Calculations on an O atom (neighbours Ga at 1.86 Å (which has 4 O), Ga at 1.91 Å (4 O), Ga at 2.03 Å (4 O); 1.69 Å from the defect) at an O vacancy (charge +2; the missing O was bonded to 3 Ga; nearest metals Ga at 2.2 Å, Ga at 2.3 Å, Ga at 2.3 Å, Ga at 3.4 Å and In at 3.4 Å) in non-crystalline In-Ga oxide of metal composition In:Ga = 1:5 with HSE06 on r2SCAN geometries (remark: such values missed their lab check; a learned potential made the glass) yield a ¹⁷O NMR quadrupolar coupling parameter C_Q of 5.93 MHz and a quadrupolar asymmetry of 0.23.
Calculations on an O atom (bonded to 1 In and 2 Ga; 2.86 Å from the defect) at interstitial H (charge -1; as H on metal; nearest metals Ga at 1.9 Å, In at 1.9 Å, Ga at 3.0 Å, Ga at 3.2 Å and Ga at 3.3 Å) in amorphous indium gallium zinc oxide with an atomic ratio of In:Ga:Zn = 2:3:1 with DFT (r2SCAN) (remark: such values missed their lab check; a learned potential made the glass; usually not the lowest form at this charge) yield a ¹⁷O NMR quadrupolar coupling parameter C_Q of 4.94 MHz and a quadrupolar asymmetry of 0.15.
With HSE06 on r2SCAN geometries, we obtain for an O atom (bonded to 2 Ga and 1 Zn; 3.60 Å from the defect) at an O vacancy (charge +2; the missing O was bonded to 3 Ga; nearest metals Ga at 1.9 Å, Ga at 2.8 Å, Ga at 2.9 Å, Ga at 3.1 Å and Ga at 3.6 Å) in non-crystalline Ga-Zn oxide of metal composition Ga:Zn = 5:1 (remark: such values missed their lab check; a learned potential made the glass; includes a lasting rearrangement of the glass) a ¹⁷O NMR quadrupolar coupling parameter C_Q of 5.16 MHz.
With HSE06 on r2SCAN geometries, we obtain for an O atom (bonded to 2 Ga and 1 Zn; 3.83 Å from the defect) at interstitial H (charge +1; as a hydroxyl; nearest metals Ga at 2.3 Å, Zn at 2.4 Å, Zn at 2.4 Å, Ga at 2.7 Å and Ga at 3.0 Å) in amorphous In-Ga-Zn oxide (In:Ga:Zn = 1:4:1) (remark: such values missed their lab check; a learned potential made the glass) a ¹⁷O NMR quadrupolar coupling parameter C_Q of 4.47 MHz.
Calculations on an O atom (bonded to 1 In and 3 Zn; to 2 In and 3 Zn without the defect; 3.95 Å from the defect) at interstitial H (charge +1; as a hydroxyl; nearest metals Zn at 2.4 Å, Zn at 2.5 Å, Zn at 2.5 Å, Zn at 2.6 Å and Zn at 2.6 Å) in amorphous In-Zn oxide (In:Zn = 1:5) with LAK on r2SCAN geometries (remark: such values missed their lab check; a learned potential made the glass; includes a lasting rearrangement of the glass) yield a ¹⁷O NMR quadrupolar coupling parameter C_Q of 2.38 MHz.
Calculations on an O atom (bonded to 3 In and 1 Zn; to 3 In without the defect; 3.19 Å from the defect) at an O vacancy (charge +2; the missing O was bonded to 3 In; nearest metals In at 2.3 Å, In at 2.5 Å, In at 2.8 Å, In at 3.0 Å and In at 3.1 Å) in amorphous In-Ga-Zn oxide (In:Ga:Zn = 4:1:1) with LAK on r2SCAN geometries (remark: such values missed their lab check; a learned potential made the glass) yield a ¹⁷O NMR quadrupolar coupling parameter C_Q of 2.90 MHz.
With LAK on r2SCAN geometries, we obtain for an O atom (bonded to 2 In and 2 Zn; 3.94 Å from the defect) at an O vacancy holding two H (charge +2; as one H on metal and a hydroxyl; the missing O was bonded to 4 In; nearest metals In at 2.2 Å, In at 2.2 Å, In at 2.5 Å, Zn at 3.0 Å and In at 3.1 Å) in amorphous indium gallium zinc oxide with an atomic ratio of In:Ga:Zn = 2:1:3 (remark: such values missed their lab check; a learned potential made the glass; includes a lasting rearrangement of the glass) a ¹⁷O NMR quadrupolar coupling parameter C_Q of 1.82 MHz.
Calculations on an O atom (bonded to 2 In and 2 Zn; 3.79 Å from the defect) at an O vacancy (charge 0; the missing O was bonded to 2 In, 1 Ga and 1 Zn; nearest metals Ga at 1.5 Å, In at 2.1 Å, In at 2.6 Å, Zn at 2.9 Å and Zn at 3.0 Å) in amorphous indium gallium zinc oxide with an atomic ratio of In:Ga:Zn = 3:2:1 with HSE06 on r2SCAN geometries (remark: such values missed their lab check; a learned potential made the glass) yield a ¹⁷O NMR quadrupolar coupling parameter C_Q of 2.79 MHz.
With HSE06 on r2SCAN geometries, we obtain for an O atom (bonded to 4 In; 3.44 Å from the defect) at an O vacancy holding two H (charge 0; as two H on metals; the missing O was bonded to 3 In; nearest metals In at 2.2 Å, In at 2.3 Å, In at 2.4 Å, In at 3.2 Å and In at 3.2 Å) in amorphous In2O3 (remark: such values missed their lab check; a learned potential made the glass) a ¹⁷O NMR quadrupolar coupling parameter C_Q of -2.54 MHz.
With DFT (r2SCAN), we obtain for an O atom (bonded to 2 In and 2 Ga; 2.52 Å from the defect) at an O vacancy holding two H (charge 0; as two H on metals; the missing O was bonded to 1 In and 2 Ga; nearest metals Ga at 2.0 Å, Ga at 2.2 Å, In at 2.7 Å, In at 3.4 Å and In at 3.6 Å) in amorphous indium gallium zinc oxide with an atomic ratio of In:Ga:Zn = 3:1:1 (remark: such values missed their lab check; a learned potential made the glass; the sign means little, as η is near 1) a ¹⁷O NMR quadrupolar coupling parameter C_Q of 2.65 MHz and a quadrupolar asymmetry of 0.93.
Calculations on an O atom (bonded to 1 In and 3 Zn; to 1 In and 2 Zn without the defect; 3.81 Å from the defect) at interstitial H (charge -1; as a hydroxyl; nearest metals Zn at 2.4 Å, Zn at 2.4 Å, Zn at 2.4 Å, Ga at 2.6 Å and In at 2.7 Å) in amorphous indium gallium zinc oxide with an atomic ratio of In:Ga:Zn = 1:3:2 with HSE06 on r2SCAN geometries (remark: such values missed their lab check; a learned potential made the glass; metals trap two of the electrons, and in HSE06 such forms are almost never as stable as charge +1; includes a lasting rearrangement of the glass) yield a ¹⁷O NMR quadrupolar coupling parameter C_Q of -3.09 MHz.
Calculations on an O atom (bonded to 1 In and 2 Ga at 1.90 to 2.13 Å) in non-crystalline In-Ga oxide of metal composition In:Ga = 1:1 (melt-quench model no. 8, without defects) with HSE06 on r2SCAN geometries (remark: such values missed their lab check; a learned potential made the glass) yield a ¹⁷O NMR quadrupolar coupling parameter C_Q of 4.49 MHz.
With DFT (r2SCAN), we obtain for an O atom (bonded to 4 In; 2.38 Å from the defect) at an O vacancy with one H 2.6 Å away (charge -1; as H on metal; the missing O was bonded to 3 In; the metals nearest to the vacant site are In at 1.7 Å, In at 1.8 Å, In at 2.3 Å, In at 3.1 Å and Ga at 3.4 Å) in amorphous indium gallium zinc oxide with an atomic ratio of In:Ga:Zn = 2:1:1 (remark: such values missed their lab check; a learned potential made the glass; it may ionize in a larger cell; metals trap two of the electrons, and in HSE06 such forms are almost never as stable as charge +1; the sign means little, as η is near 1) a ¹⁷O NMR quadrupolar coupling parameter C_Q of 2.19 MHz and a quadrupolar asymmetry of 0.95.
With HSE06 on r2SCAN geometries, we obtain for an O atom (bonded to 4 In at 2.19 to 2.27 Å) in amorphous In-Zn oxide (In:Zn = 2:1) (defect-free, quenched sample 8) (remark: such values missed their lab check; a learned potential made the glass) a ¹⁷O NMR quadrupolar coupling parameter C_Q of 2.90 MHz.
Calculations on an O atom (bonded to 1 In and 3 Zn; 3.47 Å from the defect) at an O vacancy (charge 0; the missing O was bonded to 1 In and 3 Zn; nearest metals Zn at 1.7 Å, Zn at 1.8 Å, In at 2.2 Å, Zn at 2.7 Å and In at 3.0 Å) in non-crystalline In-Zn oxide of metal composition In:Zn = 1:2 with LAK on r2SCAN geometries (remark: such values missed their lab check; a learned potential made the glass; it may ionize in a larger cell; includes a lasting rearrangement of the glass) yield a ¹⁷O NMR quadrupolar coupling parameter C_Q of -1.00 MHz.
With HSE06 on r2SCAN geometries, we obtain for an O atom (bonded to 1 Ga and 2 Zn; 2.72 Å from the defect) at interstitial H (charge +1; as a hydroxyl; nearest metals Zn at 2.5 Å, Ga at 2.5 Å, Zn at 2.5 Å, Zn at 2.6 Å and Ga at 2.8 Å) in amorphous Ga-Zn oxide (Ga:Zn = 1:1) (remark: such values missed their lab check; a learned potential made the glass; includes a lasting rearrangement of the glass) a ¹⁷O NMR quadrupolar coupling parameter C_Q of 5.57 MHz.
Calculations on an O atom (bonded to 1 In, 1 Ga and 1 Zn; to 1 In, 1 Ga and 2 Zn without the defect; 3.20 Å from the defect) at interstitial H (charge -1; as a hydroxyl; nearest metals Zn at 2.3 Å, Zn at 2.5 Å, Zn at 2.5 Å, Zn at 2.6 Å and Ga at 2.9 Å) in amorphous In-Ga-Zn oxide (In:Ga:Zn = 1:1:4) with DFT (r2SCAN) (remark: such values missed their lab check; a learned potential made the glass; it may ionize in a larger cell; metals trap two of the electrons, and in HSE06 such forms are almost never as stable as charge +1; includes a lasting rearrangement of the glass) yield a ¹⁷O NMR quadrupolar coupling parameter C_Q of 4.65 MHz and a quadrupolar asymmetry of 0.51.
Calculations on an O atom (bonded to 3 Ga; 3.92 Å from the defect) at an O vacancy (charge 0; the missing O was bonded to 3 Ga; nearest metals Ga at 2.1 Å, Ga at 2.1 Å, Ga at 2.3 Å, Ga at 3.0 Å and Ga at 3.2 Å) in amorphous form of Ga2O3 with HSE06 on r2SCAN geometries (remark: such values missed their lab check; a learned potential made the glass) yield a ¹⁷O NMR quadrupolar coupling parameter C_Q of 6.11 MHz.
Calculations on an O atom (bonded to 4 In at 2.12 to 2.24 Å) in non-crystalline In-Ga oxide of metal composition In:Ga = 3:1 (melt-quench model no. 6, without defects) with DFT (r2SCAN) (remark: such values missed their lab check; a learned potential made the glass; the sign means little, as η is near 1) yield a ¹⁷O NMR quadrupolar coupling parameter C_Q of -1.40 MHz and a quadrupolar asymmetry of 0.98.
Calculations on an O atom (bonded to 2 In and 1 Zn; 3.28 Å from the defect) at an O vacancy (charge 0; the missing O was bonded to 2 In and 2 Zn; nearest metals Zn at 1.7 Å, In at 1.8 Å, In at 2.1 Å, Zn at 2.3 Å and Zn at 3.0 Å) in amorphous In-Zn oxide (In:Zn = 1:1) with DFT (r2SCAN) (remark: such values missed their lab check; a learned potential made the glass) yield a ¹⁷O NMR quadrupolar coupling parameter C_Q of 4.06 MHz and a quadrupolar asymmetry of 0.50.
Calculations on an O atom (bonded to 1 In and 2 Ga at 1.85 to 2.23 Å) in amorphous In-Ga-Zn oxide (In:Ga:Zn = 1:2:1) (defect-free, quenched sample 6) with DFT (r2SCAN) (remark: such values missed their lab check; a learned potential made the glass) yield a ¹⁷O NMR quadrupolar coupling parameter C_Q of -3.80 MHz and a quadrupolar asymmetry of 0.77.
Calculations on an O atom (bonded to 1 In and 3 Zn; 3.32 Å from the defect) at interstitial H (charge +1; as a hydroxyl; nearest metals Zn at 2.4 Å, In at 2.7 Å, In at 2.7 Å, In at 2.8 Å and Zn at 2.9 Å) in amorphous indium gallium zinc oxide with an atomic ratio of In:Ga:Zn = 2:1:2 with DFT (r2SCAN) (remark: such values missed their lab check; a learned potential made the glass) yield a ¹⁷O NMR quadrupolar coupling parameter C_Q of 3.36 MHz and a quadrupolar asymmetry of 0.20.
With HSE06 on r2SCAN geometries, we obtain for an O atom (bonded to 1 In and 3 Zn; 2.85 Å from the defect) at an O vacancy (charge +2; the missing O was bonded to 3 In and 1 Zn; nearest metals Zn at 2.4 Å, In at 2.4 Å, In at 2.5 Å, In at 2.7 Å and In at 2.9 Å) in amorphous indium gallium zinc oxide with an atomic ratio of In:Ga:Zn = 1:3:6 (remark: such values missed their lab check; a learned potential made the glass; includes a lasting rearrangement of the glass) a ¹⁷O NMR quadrupolar coupling parameter C_Q of -2.31 MHz.
With HSE06 on r2SCAN geometries, we obtain for an O atom (bonded to 1 In and 2 Ga; 3.76 Å from the defect) at an O vacancy with one H 2.7 Å away (charge -1; as H on metal; the missing O was bonded to 1 In and 2 Zn; the metals nearest to the vacant site are Zn at 1.2 Å, Zn at 1.8 Å, In at 2.3 Å, Ga at 2.9 Å and Ga at 2.9 Å) in amorphous form of InGaZnO4 (remark: such values missed their lab check; a learned potential made the glass; metals trap two of the electrons, and in HSE06 such forms are almost never as stable as charge +1) a ¹⁷O NMR quadrupolar coupling parameter C_Q of 4.82 MHz.